formula	symmetry	method	absorption threshold for vertical transitions at α = 1 μm⁻¹ [eV]	calculated E$_{onset}$ − E$_g$ [eV]	absorption threshold for vertical transitions at α = 10 μm⁻¹ [eV]	α$_{direct}$ at λ = 589 nm [per μm]	theoretical maximum power conversion efficiency of a 0.5 μm thick solar cell from direct absorption [%]
F5 Ga1 Mn1	C2/c, No. 15	r2SCAN+U shifted to the HSE06 gap	5.94	1.02	7.96	0.00	0.0